At the transition-state theory on optB88-vdW//r2SCAN+rVV10 level, the reaction HfCp(NMe2)3 → C11H22HfN3* + H* (by C-H scission; HfCp(NMe2)3 = (cyclopentadienyl)tris(dimethylamido)hafnium) at a full inhibitor layer of butanethiol (bound by BuSH → C4H9S* + ½ H2; 5.7 per nm²) on Ru (0001), bare (surface cell area 1.57 nm², p = 10 Pa) (remark: not checked against measurements; a surface atom is drawn up, over an unknown barrier; from a constrained structure, not a true saddle; the inhibitors move aside, over an unknown barrier; with estimated vibrations) shows a Arrhenius activation energy of the reaction from the adsorbed state (250 °C) of 5.84 eV, a log10 of the rate constant of the reaction from the adsorbed state in s⁻¹ (250 °C) of -47.9 and a log10 of the reaction probability per collision (250 °C) of -59.4.
According to transition-state theory on r2SCAN+rVV10, the reaction Hf(NMe2)4 → C8H23HfN4* + H* (by C-H scission; Hf(NMe2)4 = tetrakis(dimethylamido)hafnium) at a full inhibitor layer of HCOOH (bound by HCOOH → CHO2* + ½ H2; 6.7 per nm²) on Cu (111), bare (surface cell area 1.48 nm², p = 10 Pa) (remark: not checked against measurements; an unconfirmed saddle; the inhibitors move aside, over an unknown barrier; with estimated vibrations) has a Arrhenius activation energy of the reaction from the adsorbed state (250 °C) of 0.42 eV, a log10 of the prefactor of the reaction from the adsorbed state in s⁻¹ (250 °C) of 13.1, a log10 of the rate constant of the reaction from the adsorbed state in s⁻¹ (250 °C) of 9.1, a log10 of the reverse rate constant in s⁻¹ (250 °C) of 5.7 and a log10 of the reaction probability per collision (250 °C) of -5.6.
At the transition-state theory on rev-vdW-DF2//r2SCAN+rVV10 level, the reaction OH* + phenol → OPh* + H2O on methylated a-SiO2 representing SiOCH, with surface densities of 2.8 nm⁻² for Si-CH3 and 1.4 nm⁻² for OH (surface cell area 1.45 nm², p = 10 Pa) (remark: this method missed its lab check on sticking probabilities; one patch of a glass that a learned potential made; the slab may have a lower form; with estimated vibrations) shows a Arrhenius activation energy of the reaction from the adsorbed state (250 °C) of 1.39 eV, a log10 of the rate constant of the reaction from the adsorbed state in s⁻¹ (250 °C) of -1.6, a log10 of the reverse rate constant in s⁻¹ (250 °C) of 1.9 and a log10 of the reaction probability per collision (250 °C) of -12.5.
According to transition-state theory on HSE06-D3(BJ)//r2SCAN+rVV10, the reaction N-H* + HfCp(NMe2)3 → N-Hf(C5H5)(NMe2)2* + HNMe2 (HfCp(NMe2)3 = (cyclopentadienyl)tris(dimethylamido)hafnium) at a full inhibitor layer of CF3COOH (bound by CF3COOH + NH2* → C2O2F3* + NH3; 3.4 per nm²), less one molecule per cell, on a-Si3N4 with 4.3 NH2/nm² and 4.3 NH/nm² (surface cell area 1.16 nm², p = 10 Pa) (remark: not checked against measurements; an unconfirmed saddle; its edge-sharing tetrahedra may be unusually reactive; one patch of a glass that a learned potential made; the slab has a lower form; with estimated vibrations) has a Arrhenius activation energy of the reaction from the adsorbed state (250 °C) of 1.71 eV, a log10 of the rate constant of the reaction from the adsorbed state in s⁻¹ (250 °C) of -7.7, a log10 of the reverse rate constant in s⁻¹ (250 °C) of 10.9 and a log10 of the reaction probability per collision (250 °C) of -18.8.
According to transition-state theory on rev-vdW-DF2//r2SCAN+rVV10, the reaction MoO2Br2 → MoO2Br* + Br* at a full inhibitor layer of bis(dimethylamino)dimethylsilane (bound by SiMe2(NMe2)2 → SiC4H12N* + C2H6N*; 1.1 per nm²), less one molecule per cell, on bare TiN(100) (1.78 nm² cell, gas at 10 Pa) (remark: not checked against measurements; its electronic state is in doubt; with estimated vibrations) has a Arrhenius activation energy of the reaction from the adsorbed state (400 °C) of 0.74 eV, a log10 of the rate constant of the reaction from the adsorbed state in s⁻¹ (400 °C) of 7.6, a log10 of the reverse rate constant in s⁻¹ (400 °C) of 11.1 and a log10 of the forward rate per site in s⁻¹, ignoring the reverse reaction (400 °C) of 4.1.
According to transition-state theory on ωB97M-V//r2SCAN+rVV10, the reaction O-H* + HfCl4 → O-HfCl3* + HCl at a full inhibitor layer of (dimethylamino)trimethylsilane (bound by SiMe3(NMe2) + H* → SiC3H9* + C2H7N; 2.5 per nm²), less one molecule per cell, on non-crystalline HfO2 with 6.7 surface OH groups per square nanometer (surface cell area 1.19 nm², p = 10 Pa) (remark: not checked against measurements; from a constrained structure, not a true saddle; one patch of a glass that a learned potential made; the products lie above the transition state; with estimated vibrations) has a Arrhenius activation energy of the reaction from the adsorbed state (250 °C) of 1.68 eV, a log10 of the rate constant of the reaction from the adsorbed state in s⁻¹ (250 °C) of -3.1 and a log10 of the reaction probability per collision (250 °C) of 0.0.
According to transition-state theory on HSE06-D3(BJ)//r2SCAN+rVV10, the reaction [C2H3O2]* + MoCp2H2 → H* + [C2H3O2]MoH(C5H5)2* (MoCp2H2 = bis(cyclopentadienyl)dihydridomolybdenum) at a full inhibitor layer of acetic acid (bound by AcOH + OH* → C2H3O2* + H2O; 5.4 per nm²) on non-crystalline Al2O3 with 7.2 surface OH groups per square nanometer (surface cell area 1.11 nm², p = 10 Pa) (remark: not checked against measurements; a higher saddle may lie on the way; an unconfirmed saddle; one patch of a glass that a learned potential made; other bonds change too; the reference layer relaxed to a lower form; the slab has a lower form; with estimated vibrations) has a Arrhenius activation energy of the reaction from the adsorbed state (250 °C) of 3.55 eV, a log10 of the rate constant of the reaction from the adsorbed state in s⁻¹ (250 °C) of -21.9, a log10 of the reverse rate constant in s⁻¹ (250 °C) of -2.3 and a log10 of the forward rate per site in s⁻¹, ignoring the reverse reaction (250 °C) of -29.6.
According to transition-state theory on r2SCAN+rVV10, the reaction MoO2Cl2 → MoOCl2* + O* at a full inhibitor layer of CF3COOH (bound by CF3COOH → C2OF3* + O* + ½ H2; 3.9 per nm²) on bare Mo(110) (1.54 nm² cell, gas at 10 Pa) (remark: not checked against measurements; its electronic state is in doubt; with estimated vibrations) has a Arrhenius activation energy of the reaction from the adsorbed state (400 °C) of 0.42 eV, a log10 of the prefactor of the reaction from the adsorbed state in s⁻¹ (400 °C) of 13.2, a log10 of the rate constant of the reaction from the adsorbed state in s⁻¹ (400 °C) of 10.1, a log10 of the reverse rate constant in s⁻¹ (400 °C) of 11.9 and a log10 of the forward rate per site in s⁻¹, ignoring the reverse reaction (400 °C) of 4.2.